HISS predicts that Mo2ZrN in Cmmm, orthorhombic (at the lattice parameters of Hf2ZrN) has a calculated band gap of 0.00 eV. vdW-DF-C09 predicts that AsF4 in P1 has a calculated band gap of 4.05 eV. TPSSh predicts that AgCuTl2S4 in I-42m, tetragonal (+3.6% (001) biaxial strain, out-of-plane dimension fixed) has a calculated band gap of 0.22 eV. r2SCAN predicts that Y2TeSe in P4mm has a calculated band gap of 0.00 eV.